compound  space group  functional  mean density of states in a window of roughly ±0.2 eV centred on EF [states/eV per atom]
CoNiO₄  Amm2  rev-vdW-DF2  0.644